First-principles data

We ran LDA on NaBaSeF (P4/nmm) (remark: doubtful) and found that its hole mass (harmonic mean over directions) is 0.876 m_e.